DFT results

1. GaAl4As5 (space group I-4m2): GFN1-xTB (tight binding) K_0 65 GPa
2. CrB-type YGe: LDA volume per atom 21.4 Å³ per atom
3. TiRh (space group P2/m): PBEsol lowest ω_opt(Γ) (< 0 if imaginary) 92.92 1/cm
4. TaLa3O7 (space group No. 20): MACE-MPA-0 (machine-learned potential) volume per atom 15.5 Å³ per atom
5. GeS2 (space group P3121), +1.5% biaxial strain in the (0001) plane: HISS calculated lowest direct bandgap 3.643 eV, elastic strain energy 2.075 meV per atom, avg. in-plane stress (+ = tension) 0.940 GPa
6. Hg3Zn2SeTe4 (space group R3m): r2SCAN calculated band-gap energy 0.00 eV
7. Tl5Cl2Br3 (space group No. 12): PBEsol (remark: doubtful) electron effective mass 0.30 m0
8. TaTi2Al4 (space group I4/mmm): PET-MAD-S 1.6 (machine-learned potential) formation energy per atom -0.30 eV atom⁻¹
9. Cs2SnHgBr6 (space group R-3): HSE06 formation energy per atom -1.26 eV atom⁻¹
10. antiperovskite Li3TeH: r2SCAN calculated band-gap energy 3.41 eV
11. Ta3Co4Rh (space group Cmmm): PBEsol DOS within ~0.4 eV of E_F 0.968 states/eV per atom, Voigt–Reuss–Hill shear modulus 60.38 GPa, isotropic Young's modulus in the Voigt–Reuss–Hill (VRH) scheme 168.1 GPa, max. Γ phonon freq. (computed cell) 263.5 1/cm, Poisson's ratio ν_H in the Hill approximation 0.392, longitudinal sound velocity v_l (polycrystalline) 4.950 km s⁻¹
12. CuKS (space group No. 187): PET-OMat-S (machine-learned potential) formation energy per atom -0.70 eV atom⁻¹
13. PtCoO2 (space group R-3m): r²SCAN+SOC (remark: doubtful: the average over energy may be far from the value at the Fermi level itself, and can even change the other way) DOS within ~0.2 eV of E_F 0.107 states/eV per atom
14. NbLaO4 (space group No. 141): r2SCAN lattice thermal conductivity (κ_xx + κ_yy + κ_zz)/3 at room temperature 5.791 W/m-K, in-plane (⊥ c) lattice thermal conductivity at room temperature 5.178 W/m-K, c-axis phonon thermal conductivity κ_ph at room temperature 7.018 W/m-K, average lattice thermal conductivity of the isotopically pure crystal at room temperature 5.794 W/m-K
15. Tl2Fr2I3Br (space group No. 6): PBEsol unit cell dimension a 8.815 Å, lattice constant b 5.088 Å, lattice parameter c 8.905 Å, theoretical density 5.793 g/cm³, avg. NN distance r_NN 3.489 Å, conventional unit-cell parameter β 109.2 °
16. ZrHf3CN3 (space group No. 71): PET-MAD-S 1.6 (machine-learned potential) lowest ω_opt(Γ) (< 0 if imaginary) 131.2 1/cm
17. In3As2P (space group No. 119): PET-OMAD-S (machine-learned potential) single-crystal elastic constant C44 35.82 GPa, Poisson's ratio ν_H in the Hill approximation 0.294, Vickers hardness (empirical model) 4.027 GPa, longitudinal sound velocity v_l (polycrystalline) 4.143 km s⁻¹, polycrystalline shear wave velocity 2.237 km s⁻¹, Θ_D (elastic) 246.9 K
18. MgSiAsP (space group No. 24): PET-OMat-S (machine-learned potential) formation energy per atom -0.36 eV atom⁻¹
19. SnGeSi2O8 (space group Cmmm): LDA formation energy per atom -2.49 eV atom⁻¹
20. Ge2Sn7C (space group No. 160): r2SCAN (remark: without LO-TO splitting) highest optical phonon frequency at Γ 529 1/cm
21. PbHgSe (space group No. 156): r2SCAN volume per atom 31.1 Å³ per atom
22. MgB2SeS3 (space group No. 8), +2.25% (100) biaxial strain: optPBE-vdW elastic strain energy 6.095 meV per atom, avg. in-plane stress (+ = tension) 2.392 GPa
23. AlRh2Ta (space group No. 123): LDA formation energy per atom -0.83 eV atom⁻¹
24. Ta2Ti2GeSi (space group P4mm), on the lattice of Zr2Ti2GeSi: WC DOS within ~0.2 eV of E_F 0.772 states/eV per atom